DFT results

Within HSE06, CsKRb2Mg4P4 (I4mm) is found to have a calculated E_g^dir of 2.321 eV, a m_h* (harmonic average over directions) of 0.739 m0, a G_Hill of 18.86 GPa, a Hill-averaged Young's modulus of 45.13 GPa, a C11 of 73.13 GPa and a C12 of 8.85 GPa. SnPbBa2Se3S (Pm, No. 6) (uniaxial strain ε = +2% along [001]) was studied in PBEsol, where its strain energy E_s equals 0.763 meV atom⁻¹ and its uniaxial normal stress (compression negative) equals 0.359 GPa. KHIBr (P6_3mc, No. 186) was studied in PBEsol (remark: doubtful), where its m_h* (harmonic average over directions) equals 2.245 m0. zirconium disulfide (ZrS2) (R-3m, No. 166) (-1% isotropic strain within the (0001) plane) was studied in rev-vdW-DF2, where its strain energy E_s equals 2.271 meV atom⁻¹ and its average of the two in-plane principal stresses (tension taken as positive) equals -1.608 GPa.